Computed values

B3LYP-D4/C-PCM with 12 explicit outer waters gives the aqueous [TiO(H₃PO₄)(H₂O)₄]²⁺ ion (octahedral, singlet, ligand bound by 1 phosphoryl O, protonated at phosphoryl O ×3; ligand, in any protonation state: phosphate) a mean bond length from Ti to the ligand's phosphoryl O of 2.015 Å, a mean bond length from Ti to oxo of 1.639 Å, a mean bond length from Ti to water of 2.204 Å, a number of hydrogen bonds donated to the outer waters of 10 and a number of hydrogen bonds accepted from the outer waters of 3.
B3LYP-D4/C-PCM with 12 explicit outer waters predicts that [TiO(C₂H₆O₇P₂)(H₂O)₃]⁰(aq) (octahedral, singlet, ligand bound by 2 phosphoryl O, protonated at alcohol O and phosphoryl O ×2; ligand, in any protonation state: 1-hydroxyethane-1,1-diphosphonate) has a mean bond length from Ti to the ligand's phosphoryl O of 1.980 Å, a mean bond length from Ti to oxo of 1.647 Å, a mean bond length from Ti to water of 2.215 Å, a number of hydrogen bonds donated to the outer waters of 7 and a number of hydrogen bonds accepted from the outer waters of 7.
B3LYP-D4/C-PCM with 12 explicit outer waters gives the aqueous [Ti(C₂H₇O₇P₂)(OH)(H₂O)₃]²⁺ ion (octahedral, singlet, ligand bound by 2 phosphoryl O, protonated at alcohol O and phosphoryl O ×3; ligand, in any protonation state: 1-hydroxyethane-1,1-diphosphonate) a mean bond length from Ti to the ligand's phosphoryl O of 1.969 Å, a mean bond length from Ti to hydroxide of 1.737 Å, a mean bond length from Ti to water of 2.075 Å, a number of hydrogen bonds donated to the outer waters of 10 and a number of hydrogen bonds accepted from the outer waters of 3.